Crystal & Space group & Theory & Volume-normalised absorption cross-section of a small spherical particle in water over 400–700 nm [μm²/μm³] & Volume-normalised absorption cross-section of a small spherical particle in water over 700–1350 nm [μm²/μm³] \\
\hline
La4Bi2SbAs & P2/m, monoclinic & r2SCAN+rVV10 & 11 & 5.0 \\